Simulation summary

Li2CdPb in Fm-3m by LDA -> density of states within about 0.2 eV of the Fermi energy 0.344 states/eV per atom, average Fermi velocity 10.46 10⁵ m/s
MgIn in Pm-3m by r2SCAN -> density of states within about 0.2 eV of the Fermi energy 0.380 states/eV per atom, average Fermi velocity 14.49 10⁵ m/s
NiAs-type molybdenum mononitride, (0001) in-plane biaxial strain of -1% by PBEsol -> density of states within about 0.2 eV of the Fermi energy 0.457 states/eV per atom, average Fermi velocity 7.121 10⁵ m/s, strain energy 4.408 meV atom⁻¹, mean in-plane stress σ_∥ (positive = tensile) -7.099 GPa
Ni3Al4 in No. 12, ε_[001] = +0.5%, uniaxial by LDA -> density of states within about 0.2 eV of the Fermi energy 0.474 states/eV per atom
In3Au in Fm-3m by PBE -> density of states within about 0.2 eV of the Fermi energy 0.398 states/eV per atom
ZrNb2N3 in I4/mmm by PBE -> density of states within about 0.2 eV of the Fermi energy 0.411 states/eV per atom
TaWTe4, freestanding sheet, +1.5% in-plane biaxial strain by PBEsol -> density of states within about 0.2 eV of the Fermi energy 0.663 states/eV per atom, strain energy 3.937 meV atom⁻¹, mean in-plane stress (σ_xx + σ_yy)/2 (negative in compression) 1.247 N/m
Mn5FeSn2 in No. 38 by r2SCAN -> density of states within about 0.2 eV of the Fermi energy 0.555 states/eV per atom, electron spin polarization in an energy window around E_F -31.08 %, largest on-site spin moment 3.749 Bohr magnetons
GdPd3 in No. 221 by r2SCAN (remark: doubtful) -> density of states within about 0.2 eV of the Fermi energy 0.336 states/eV per atom, electron spin polarization in an energy window around E_F -1.50 %
Sc3In2Ga3 in No. 187 by revPBE -> density of states within about 0.2 eV of the Fermi energy 0.813 states/eV per atom
W3Se4, freestanding sheet by PBEsol -> density of states within about 0.2 eV of the Fermi energy 0.431 states/eV per atom
CoFeN2 in P-4m2, +2.4% biaxial strain in the (001) plane by PBEsol -> density of states within about 0.2 eV of the Fermi energy 0.676 states/eV per atom, average Fermi velocity 3.336 10⁵ m/s, strain energy 9.350 meV atom⁻¹, mean in-plane stress σ_∥ (positive = tensile) 6.554 GPa
B2 CaCd by LDA -> density of states within about 0.2 eV of the Fermi energy 0.680 states/eV per atom, average Fermi velocity 6.747 10⁵ m/s
ZnAl4 in Ccce by r2SCAN (remark: doubtful: the k-mesh, or the interpolation on it, may be too coarse) -> density of states within about 0.2 eV of the Fermi energy 0.350 states/eV per atom
CuBiSe2 in No. 156 by PBE+D3 -> density of states within about 0.2 eV of the Fermi energy 0.401 states/eV per atom, average Fermi velocity 4.017 10⁵ m/s
Ni3Fe in I4/mmm, +1.5% uniaxial strain along [110] by PBE -> density of states within about 0.2 eV of the Fermi energy 1.020 states/eV per atom, average Fermi velocity 2.377 10⁵ m/s, electron spin polarization in an energy window around E_F -68.51 %, largest on-site spin moment 2.834 Bohr magnetons, strain energy 1.768 meV atom⁻¹, uniaxial stress σ (positive in tension) 3.494 GPa [measured: unstrained Fe0.25Ni0.75 (Pm-3m): ordered moment = 3.1 μB (single crystal, for Fe, 300 K, atomically ordered, neutron scattering)]